Calculated properties

PBE+D3(BJ) gives TiCl<sub>4</sub> (P2/c, monoclinic) (on the lattice of HfCl4) a lowest optical phonon at the zone centre (negative if imaginary) of 33.30 cm⁻¹, a mean electronic relative permittivity of 3.590 and a long-wavelength refractive index (mean over directions) of 1.895.

Experiment gives SrTiO3 (Pm-3m) an electronic permittivity of 6.1 (refractive index squared) and a refractive index of 2.49 (average index). PBEsol gives SrTiO<sub>3</sub> (Imma, orthorhombic) a lowest optical phonon at the zone centre (negative if imaginary) of -56.03 cm⁻¹, a mean electronic relative permittivity of 6.373 and a long-wavelength refractive index (mean over directions) of 2.525.